Computed values

Task: estimate the PBEsol result for Nb5Ru [P4/mmm] (+0.8% uniaxial strain along [100]).
Answer: average DOS within approximately ±0.2 eV of the Fermi level 0.777 states/eV per atom, strain-induced change in total energy 0.656 meV atom⁻¹ and longitudinal stress in uniaxial tension (+) or compression (−) 1.500 GPa

Task: estimate the vdW-DF-cx result for tetragonal NbNi2Mg [P4/mmm, #123].
Answer: cell volume per atom 14.7 Å³/atom